formula & space group & method & calculated E$_{gap}$ [eV] \\
\hline
BaFeF$_{4}$ & Cmc2$_{1}$ & HSE06 & 4.00 \\
Ba$_{2}$PdNpS$_{6}$ & C2/m & HSE06 & 1.18 \\